| Formula | Space group | Case | Theory | E_surf [J/m^2] |
|---|---|---|---|---|
| WIr4 | R-3m | (0001) surface | r2SCAN | 2.0 |
| Ag3AuCd | P21/m | (11-3) surface | r2SCAN | 0.9 |
| WC-type HfS | P-6m2, hexagonal | (20-21) surface | r²SCAN+rVV10 | 2.1 |
| hafnium aluminum nitride (Hf4AlN2) | Cmcm, orthorhombic | (011) surface | PBEsol | 2.1 |